Calculated properties

Task: estimate the r2SCAN result for solute Mn atoms in Mo3Si (space group Pm-3n) (rich limits set by the pure elements or spontaneous vacancies, ignoring other compounds) (remark: this method missed its lab check; this route is in doubt).
Answer: equilibrium activation energy of diffusion by Mo vacancies, from its most stable site (Mo-rich) 5.28 eV and equilibrium activation energy of diffusion by Mo vacancies, from its most stable site (Si-rich) 4.33 eV